First-principles data

Compound	Space group	Case	Method	Electronic DOS in a window of about ±0.2 eV centered on the Fermi energy [states/eV per atom]
Ge1 In6 S1	P6̄m2, No. 187	at 0.5 GPa	PBE	0.430